Computed values

Ti3Nb2Al2C3 (R-3m), neutral Ti-on-Nb antisite, 40-atom cell, from the pure elements
functional: MACE-MPA-0 (machine-learned potential)
energy of formation: -0.2 eV

As2PTe3Y6 (P-1, triclinic), P_As^{0}, 36-atom cell, chemical potentials of the pure elements
functional: LDA
remark: doubtful: it includes the strain energy of another functional's geometry
energy of formation: -0.1 eV

CaPd3S4 (Pm-3n), neutral Ca vacancy, 32-atom cell, from the pure elements
functional: MACE-MPA-0 (machine-learned potential)
energy of formation: 5.2 eV

CsLiMnTe2 (cesium lithium manganese telluride) (I-4m2, tetragonal), V_Mn^{0}, 45-atom cell, chemical potentials of the pure elements
functional: AM05
remark: not the ground state; doubtful: it includes the strain energy of another functional's geometry
energy of formation: 0.6 eV